When Cs in Im-3m is calculated with LDA, the C44 is 1.75 GPa and the Voigt-Reuss-Hill Poisson ratio ν_VRH is 0.332. When it is measured, the C44 is 1.44 GPa (bcc, single crystal, 280 K) and the Poisson's ratio is 0.295. We ran PET-OMAD-S (machine-learned potential) on InGaN2 in P-4m2 (-0.5% biaxial strain in the (001) plane) and found that its lowest optical-branch frequency at the BZ center (negative for an imaginary mode) is 138.0 cm-1. We ran PBE on Co5Cu in P-6m2, No. 187 (+1.5% biaxial strain in the (0001) plane) and found that its a-axis length is 2.534 Å, its lattice parameter c is 12.13 Å, its ρ is 8.813 g/cm3, its average nearest-neighbor distance is 2.461 Å, its minimum distance from Co to its nearest neighbors is 2.438 Å and its first-shell Co bond distance (max.) is 2.572 Å. We ran PBEsol on SrMn2As2 in P-3m1, No. 164 (+1% biaxial strain in the (0001) plane) (remark: not the ground state) and found that its average volume per atom is 20.0 Å^3/atom. We ran MACE-MPA-0 (machine-learned potential) on Re2MoO9 in P4/mmm, No. 123 (-2% uniaxial strain along [110]) and found that its strain energy is 3.357 meV atom⁻¹ and its axial stress under uniaxial loading (tensile positive) is -3.871 GPa. When AgCu7O4 in C2/m, No. 12 is calculated with PBEsol, the hole effective mass m_h* harmonically averaged over directions is 0.782 mₑ. We ran GFN1-xTB (tight binding) on SiSn in Cm and found that its average volume per atom is 26.8 Å^3/atom. We ran PBE on Mg6ZnO7 in R-3m, No. 166 (+0.8% uniaxial strain along [0001]) and found that its hole effective mass m_h* harmonically averaged over directions is 1.619 mₑ, its strain energy is 0.549 meV atom⁻¹ and its axial stress under uniaxial loading (tensile positive) is 2.475 GPa. We ran PBE on Ag6SiCrO8 in R3, No. 146 and found that its calculated minimum direct energy gap is 1.086 eV. When VN in F-43m is calculated with PBEsol, the ρ is 5.127 g/cm3, the average nearest-neighbor distance is 1.897 Å, the a-axis length is 4.382 Å and the closest interatomic contact involving vanadium is 1.897 Å. When VN (rock-salt (B1), Fm-3m) is measured, the density is 6.13 g/cm³ (theoretical density from lattice constant). We ran WC on HfTaC2 in P4/mmm, No. 123 and found that its formation energy from the elements is -0.85 eV/atom. We ran r²SCAN on Hf8C3N3 in C2/m, No. 12 (+2% biaxial strain in the (001) plane, other dimensions held) and found that its electronic density of states near the Fermi level (within about 0.4 eV) is 0.425 states/eV per atom, its strain energy is 16.48 meV atom⁻¹ and its avg. in-plane stress (+ = tension) is 9.501 GPa.